DFT results

HSE06 predicts that the (11-20) facet of InZnHf4C2 (P-6m2, no. 187) (8.2 Å slab) has a computed bandgap of 0.00 eV.

r2SCAN+SOC predicts that the (11-20) facet of MoW2TaN4 (P-6m2, no. 187) (4.3 Å slab) (remark: doubtful: it includes the strain energy of another functional's geometry) has a surface energy σ of 2.70 J/m2.

LDA gives the (11-20) facet of TlLaSeTe (R3m, no. 160) (11.2 Å slab) a VBM depth below vacuum of 4.51 eV.

HSE06 gives substitutional chromium on the iron site (CrFe) in H4FeO2Br2 (C2/m, no. 12) (1 out of 5) (remark: doubtful: it includes the strain energy of another functional's geometry) a substitution energy of -0.48 eV.

r2SCAN gives Y8C4Bi (C2/m, no. 12) a density of states N(E) averaged over approximately E_F ± 0.4 eV of 0.677 states/eV per atom.

HSE06 gives BeCsF3 (P212121, no. 19) a computed bandgap of 8.92 eV.

r2SCAN predicts that La substituting for Ba in Ba2Au (I4/mmm) (1 in 18) has a density of states N(E) averaged over approximately E_F ± 0.4 eV of 0.884 states/eV per atom.

HSE06 gives SnAg2BeS4 (I-4, no. 82) an atomic volume of 21.3 Å^3/atom.

MACE-MPA-0 (machine-learned potential) gives GaPtSi (P4/nmm, no. 129) a ΔE_f of -0.54 eV/atom.

r2SCAN predicts that the (10-10) facet of ReB2-type ruthenium diboride (5.0 Å slab) has a ⟨d_NN⟩ of 1.865 Å, a film thickness t from the outermost nuclear positions of 3.168 Å and a smallest interatomic separation of 1.722 Å.

SevenNet-0 (machine-learned potential) predicts that the (10-11) facet of TiAl (titanium aluminide) (R-3m, no. 166) (10.0 Å slab) has a surface energy σ of 1.25 J/m2.

MACE-MPA-0 (machine-learned potential) predicts that Ru2SrO6 (P63/mcm, no. 193) has a VRH shear modulus G of 27.06 GPa, a Hill-averaged Young's modulus of 72.85 GPa, an elastic constant C11 of 152.9 GPa, an elastic constant C12 of 97.01 GPa, an elastic constant C13 of 38.47 GPa and an elastic constant C33 of 99.31 GPa.

r2SCAN predicts that a neutral Ar interstitial in Y10Ga3Bi3 (P-62m) (32-atom cell) has a largest atomic shift in the host crystal of 0.338 Å.

PBEsol predicts that ZnV4GeC2 (P-6m2, no. 187) has a density of states N(E) averaged over approximately E_F ± 0.4 eV of 0.640 states/eV per atom.

HSE06 predicts that the (001) facet of PtNbGe (Pnma, no. 62) (3.7 Å slab) has a density of states N(E) averaged over approximately E_F ± 0.2 eV of 0.517 states/eV per atom.

HSE06 predicts that cubic potassium tantalate has a computed maximum gap around the Fermi energy of 3.586 eV and a computed HOMO-LUMO energy gap ΔE_HL of 3.586 eV. As measured, it has a band gap of 3.5 eV (n-type).

r2SCAN+SOC predicts that the (100) facet of Ba2Ca2SbBiS (I4mm, no. 107) (13.0 Å slab) has a surface energy σ of 0.65 J/m2.

r2SCAN gives the (10-10) facet of Rh2BaSb (R-3m, no. 166) (6.5 Å slab) a work function of 3.57 eV.

PBEsol predicts that the (110) facet of BiLi (P4/mmm, no. 123) (7.1 Å slab) (remark: doubtful) has a work function of 4.28 eV.

r2SCAN predicts that the (100) facet of ordered Mg0.5Zn0.5O (Pmma, no. 51) (19.1 Å slab) has an electron affinity of 2.28 eV.

PBEsol predicts that the (100) facet of CoIrTiGe (I-4m2, no. 119) (9.6 Å slab) has a work function of 4.24 eV.

r2SCAN gives the (010) facet of ordered LaP0.8As0.2 (Immm, no. 71) (12.0 Å slab) a surface energy σ of 0.66 J/m2.

r2SCAN gives the (001) facet of InY2N (Cmcm, no. 63) (12.0 Å slab) a surface energy σ of 0.99 J/m2.

r2SCAN+SOC gives the (110) facet of InNb3 (P4/mmm, no. 123) (4.8 Å slab) a surface energy σ of 1.79 J/m2.